compound & symmetry & case & theory & result \\
\hline
Hf$_2$Sn$_3$Te$_{10}$ & P$\bar{3}$m1, no. 164 & (0001) biaxial strain, ε = +2% & rev-vdW-DF2 & density of states within about 0.4 eV of the Fermi level 0.462 states/eV per atom; energy relative to the unstrained cell 3.817 meV/atom; mean in-plane stress, positive in tension 1.087 GPa \\
Ag2Sb2MnSe6 & C2/m & - & hybrid DFT (HSE06) & density of states within about 0.4 eV of the Fermi level 0.271 states/eV per atom; spin polarisation near the Fermi level 14.64 %; largest spin moment on one atom 4.565 μB \\